{"formula": "BHCl* → BH* + Cl* on Ir(111)", "xc": "optB88-vdW//rev-vdW-DF2", "remark": "the same calculation in rev-vdW-DF2 missed its lab check", "energy barrier for the surface reaction from the adsorbed initial state [eV]": 0.08}
{"formula": "C6H6 loss from Mo(C6H6)2* to give Mo(C6H6)* and C6H6* on Mo(110) with a pre-existing adlayer of 1.1 C6H6 per nm²", "case": "cell cross-section 1.75 nm^2", "xc": "r2SCAN+rVV10//rev-vdW-DF2", "remark": "the same calculation in rev-vdW-DF2 missed its lab check on clean surfaces' barriers; the barrier may be too high, as the path starts above the reactants' lowest state; a lower path, on which other bonds change too, may exist; the path may rise further; only an estimate, as no saddle converged", "energy barrier for the surface reaction from the adsorbed initial state [eV]": 1.52}
{"formula": "splitting of CHNH* into co-products CH* and NH* on the (0001) face of ruthenium", "xc": "optB88-vdW//rev-vdW-DF2", "remark": "the same calculation in rev-vdW-DF2 missed its lab check", "energy barrier for the surface reaction from the adsorbed initial state [eV]": 0.89}
{"formula": "*Mo(HCl)(NH)Cl4 → *Mo(NH)Cl4 + *HCl on β-Mo2N(001) (Mo/N-terminated)", "xc": "RPBE//rev-vdW-DF2", "energy barrier for the surface reaction from the adsorbed initial state [eV]": 0.63}
{"formula": "CH2CH(ads) → CH2(ads) + CH(ads) on Si-terminated t-MoSi2(112)", "xc": "rev-vdW-DF2", "remark": "this method missed its lab check; the surface itself rearranges", "energy barrier for the surface reaction from the adsorbed initial state [eV]": 0.65}
{"formula": "cleavage of hydrogen from surface-bound HN(CH3)2, with N(CH3)2 and H both staying adsorbed, on NiSi2(111) terminated by silicon", "xc": "optB88-vdW//rev-vdW-DF2", "remark": "the same calculation in rev-vdW-DF2 missed its lab check", "energy barrier for the surface reaction from the adsorbed initial state [eV]": 1.03, "transition-state energy relative to the gas-phase reactant [eV]": -0.16}
{"formula": "dissociation of adsorbed SiHF into adsorbed SiH and adsorbed F on the Ru/Si-terminated (110) surface of CsCl-type RuSi", "xc": "r2SCAN+rVV10//rev-vdW-DF2", "remark": "the same calculation in rev-vdW-DF2 missed its lab check; the saddle has no imaginary mode on a rigid slab", "energy barrier for the surface reaction from the adsorbed initial state [eV]": 0.80}
{"formula": "the reaction cyclo[CH(SiI2)CHCHCHCH]* → cyclo[CH(SiI)CHCHCHCH]* + I* on Si-terminated MnP-type RhSi(011) (axes b < a < c)", "xc": "optB88-vdW//rev-vdW-DF2", "remark": "the same calculation in rev-vdW-DF2 missed its lab check", "energy barrier for the surface reaction from the adsorbed initial state [eV]": 0.18}